DFT results

LAK on r2SCAN geometries gives an O atom (bonded to 2 In and 1 Zn; 3.30 Å from the defect) at an O vacancy (charge +2; the missing O was bonded to 2 In and 1 Zn; nearest metals In at 2.2 Å, Ga at 2.4 Å, Zn at 2.7 Å, Ga at 3.0 Å and In at 3.0 Å) in a-InGaZnO4 (remark: such values missed their lab check; a learned potential made the glass) a quadrupole coupling C_Q of ¹⁷O of 2.75 MHz.
HSE06 on r2SCAN geometries gives an O atom (bonded to 2 In and 1 Ga; 1.63 Å from the defect) at interstitial H (charge -1; as a hydroxyl; nearest metals In at 2.5 Å, Ga at 2.5 Å, In at 2.6 Å, In at 2.6 Å and In at 2.9 Å) in amorphous In-Ga-O with In:Ga = 2:1 (remark: such values missed their lab check; a learned potential made the glass; it may ionize in a larger cell; metals trap two of the electrons, and in HSE06 such forms are almost never as stable as charge +1; includes a lasting rearrangement of the glass) a quadrupole coupling C_Q of ¹⁷O of 4.79 MHz.
LAK on r2SCAN geometries predicts that an O atom (bonded to 3 In and 1 Zn; to 2 In and 2 Zn without the defect; 3.20 Å from the defect) at interstitial H (charge +1; as a hydroxyl; nearest metals Zn at 2.4 Å, Zn at 2.4 Å, In at 2.7 Å, In at 2.8 Å and In at 2.8 Å) in amorphous multicomponent oxide with In, Ga and Zn cations in a mole ratio of 2:1:3 (remark: such values missed their lab check; a learned potential made the glass) has a quadrupole coupling C_Q of ¹⁷O of 1.57 MHz.
HSE06 on r2SCAN geometries gives an O atom (bonded to 1 In and 3 Zn; 2.76 Å from the defect) at interstitial H (charge -1; as H on metal; nearest metals Zn at 1.6 Å, Zn at 1.8 Å, In at 2.2 Å, Zn at 2.6 Å and Zn at 3.4 Å) in amorphous In-Zn oxide (In:Zn = 1:3) (remark: such values missed their lab check; a learned potential made the glass; usually not the lowest form at this charge; includes a lasting rearrangement of the glass) a quadrupole coupling C_Q of ¹⁷O of 1.42 MHz.
LAK on r2SCAN geometries predicts that an O atom (bonded to 2 In and 1 Zn; 3.47 Å from the defect) at an O vacancy holding one H (charge +1; as H on metal; the missing O was bonded to 1 In and 3 Zn; nearest metals Zn at 2.0 Å, In at 2.1 Å, Zn at 2.4 Å, Zn at 2.5 Å and Zn at 3.4 Å) in amorphous In-Ga-Zn oxide (In:Ga:Zn = 3:1:2) (remark: such values missed their lab check; a learned potential made the glass) has a quadrupole coupling C_Q of ¹⁷O of 5.26 MHz.
HSE06 on r2SCAN geometries gives an O atom (bonded to 2 In and 1 Ga; 2.68 Å from the defect) at interstitial H (charge -1; as a hydroxyl; nearest metals Ga at 2.4 Å, Ga at 2.5 Å, In at 2.7 Å, In at 2.7 Å and Ga at 2.7 Å) in amorphous In-Ga-O with In:Ga = 1:1 (remark: such values missed their lab check; a learned potential made the glass; metals trap two of the electrons, and in HSE06 such forms are almost never as stable as charge +1; includes a lasting rearrangement of the glass) a quadrupole coupling C_Q of ¹⁷O of 4.72 MHz.
DFT-r2SCAN predicts that an O atom (bonded to 4 In; 3.19 Å from the defect) at an O vacancy holding one H (charge -1; as H on metal; the missing O was bonded to 3 In; nearest metals In at 1.9 Å, In at 2.0 Å, In at 2.4 Å, In at 2.7 Å and Zn at 4.0 Å) in amorphous In-Zn-O with In:Zn = 5:1 (remark: such values missed their lab check; a learned potential made the glass; the structure isn't a minimum in HSE06; it may ionize in a larger cell; metals trap two of the electrons, and in HSE06 such forms are almost never as stable as charge +1; the sign means little, as η is near 1) has a quadrupole coupling C_Q of ¹⁷O of -2.19 MHz and a field-gradient asymmetry η of 0.96.
DFT-r2SCAN predicts that an O atom (bonded to 1 In, 1 Ga and 1 Zn at 1.80 to 2.10 Å) in amorphous multicomponent oxide with In, Ga and Zn cations in a mole ratio of 2:1:1 (pristine, quenched model 1) (remark: such values missed their lab check; a learned potential made the glass) has a quadrupole coupling C_Q of ¹⁷O of 4.45 MHz and a field-gradient asymmetry η of 0.57.
HSE06 on r2SCAN geometries gives an O atom (bonded to 2 In and 2 Zn at 1.98 to 2.12 Å) in amorphous multicomponent oxide with In, Ga and Zn cations in a mole ratio of 2:1:2 (pristine, quenched model 2) (remark: such values missed their lab check; a learned potential made the glass) a quadrupole coupling C_Q of ¹⁷O of 3.32 MHz.
r2SCAN with semicore states gives an O atom (bonded to 1 In, 1 Ga and 1 Zn at 1.83 to 2.08 Å) in amorphous multicomponent oxide with In, Ga and Zn cations in a mole ratio of 1:3:2 (pristine, quenched model 4) (remark: such values missed their lab check; a learned potential made the glass) a quadrupole coupling C_Q of ¹⁷O of 4.35 MHz.
DFT-r2SCAN gives an O atom (bonded to 4 In; 3.05 Å from the defect) at an O vacancy (charge +2; the missing O was bonded to 3 In and 1 Ga; nearest metals In at 2.2 Å, Ga at 2.2 Å, In at 2.4 Å, In at 2.7 Å and Zn at 3.0 Å) in amorphous multicomponent oxide with In, Ga and Zn cations in a mole ratio of 4:1:1 (remark: such values missed their lab check; a learned potential made the glass; includes a lasting rearrangement of the glass) a quadrupole coupling C_Q of ¹⁷O of 3.61 MHz and a field-gradient asymmetry η of 0.79.
HSE06 on r2SCAN geometries gives an O atom (bonded to 3 Ga at 1.84 to 2.00 Å) in amorphous Ga-Zn-O with Ga:Zn = 1:2 (pristine, quenched model 1) (remark: such values missed their lab check; a learned potential made the glass) a quadrupole coupling C_Q of ¹⁷O of 5.03 MHz.
LAK on r2SCAN geometries gives an O atom (bonded to 2 In and 2 Zn; 2.94 Å from the defect) at interstitial H (charge +1; as a hydroxyl; nearest metals Zn at 2.4 Å, In at 2.6 Å, In at 2.6 Å, Ga at 2.9 Å and Ga at 3.0 Å) in amorphous multicomponent oxide with In, Ga and Zn cations in a mole ratio of 1:2:1 (remark: such values missed their lab check; a learned potential made the glass) a quadrupole coupling C_Q of ¹⁷O of 1.79 MHz.
LAK on r2SCAN geometries predicts that an O atom (of a hydroxyl; neighbours In at 2.22 Å (which has 6 O), In at 2.26 Å (6 O), In at 2.60 Å (7 O); H at 0.975 Å; 0.97 Å from the defect) at interstitial H (charge +1; as a hydroxyl; nearest metals In at 2.6 Å, In at 2.7 Å, In at 2.8 Å, Ga at 2.9 Å and In at 3.5 Å) in amorphous In-Ga oxide (In:Ga = 3:1) (remark: such values missed their lab check; a learned potential made the glass) has a quadrupole coupling C_Q of ¹⁷O of -5.90 MHz and a field-gradient asymmetry η of 0.02.
DFT-r2SCAN gives an O atom (bonded to 1 In and 2 Ga at 1.87 to 2.33 Å) in amorphous In-Ga-Zn oxide (In:Ga:Zn = 2:2:1) (defect-free, quenched sample 3) (remark: such values missed their lab check; a learned potential made the glass) a quadrupole coupling C_Q of ¹⁷O of 3.78 MHz and a field-gradient asymmetry η of 0.52.
HSE06 on r2SCAN geometries predicts that an O atom (bonded to 3 Zn; 3.12 Å from the defect) at an O vacancy holding one H (charge +1; as H on metal; the missing O was bonded to 2 Ga and 2 Zn; nearest metals Ga at 1.9 Å, Zn at 2.1 Å, Zn at 2.5 Å, Ga at 3.0 Å and Zn at 3.1 Å) in amorphous In-Ga-Zn oxide (In:Ga:Zn = 1:3:6) (remark: such values missed their lab check; a learned potential made the glass) has a quadrupole coupling C_Q of ¹⁷O of 4.82 MHz.
LAK on r2SCAN geometries predicts that an O atom (bonded to 1 In and 2 Ga; to 1 In, 2 Ga and 1 Zn without the defect; 3.76 Å from the defect) at interstitial H (charge +1; as a hydroxyl; nearest metals Zn at 2.6 Å, In at 2.6 Å, In at 2.8 Å, Zn at 2.8 Å and Ga at 3.0 Å) in amorphous multicomponent oxide with In, Ga and Zn cations in a mole ratio of 1:1:2 (remark: such values missed their lab check; a learned potential made the glass) has a quadrupole coupling C_Q of ¹⁷O of 4.62 MHz.
HSE06 on r2SCAN geometries predicts that an O atom (bonded to 3 Ga; 3.38 Å from the defect) at interstitial H (charge -1; as H on metal; nearest metals Zn at 1.6 Å, Ga at 2.6 Å, Ga at 2.7 Å, Ga at 3.1 Å and Ga at 3.1 Å) in amorphous multicomponent oxide with In, Ga and Zn cations in a mole ratio of 2:3:1 (remark: such values missed their lab check; a learned potential made the glass; usually not the lowest form at this charge) has a quadrupole coupling C_Q of ¹⁷O of 4.46 MHz.
LAK on r2SCAN geometries predicts that an O atom (bonded to 1 In, 2 Ga and 1 Zn; 2.90 Å from the defect) at an O vacancy (charge +2; the missing O was bonded to 2 In, 1 Ga and 1 Zn; nearest metals Zn at 2.5 Å, In at 2.8 Å, Ga at 2.8 Å, In at 3.3 Å and In at 3.5 Å) in amorphous multicomponent oxide with In, Ga and Zn cations in a mole ratio of 3:2:1 (remark: such values missed their lab check; a learned potential made the glass; includes a lasting rearrangement of the glass) has a quadrupole coupling C_Q of ¹⁷O of 0.90 MHz.
DFT-r2SCAN predicts that an O atom (bonded to 3 In at 2.07 to 2.12 Å) in amorphous multicomponent oxide with In, Ga and Zn cations in a mole ratio of 3:1:1 (pristine, quenched model 2) (remark: such values missed their lab check; a learned potential made the glass) has a quadrupole coupling C_Q of ¹⁷O of 6.09 MHz and a field-gradient asymmetry η of 0.27.